Computed values

| Crystal | Space group | System | Method | Remark | ⁹¹Zr isotropic hyperfine coupling constant [MHz] |
|---|---|---|---|---|---|
| monoclinic ZrO2 | P21/c | N on O's site next to N on O's site, charge +3, spin 1/2, on the O site with 3 Zr at a mean 2.09 Å and the O site with 3 Zr at a mean 2.09 Å, about C1 symmetry, nucleus: Zr with 6 O at 2.04 to 2.26 Å and 1 N at 2.49 Å, 2.49 Å from the atom with the most spin | HSE06 | the isotropic part is numerically unsure by about 3 MHz; the isotropic part lacks core polarization | -13.2 |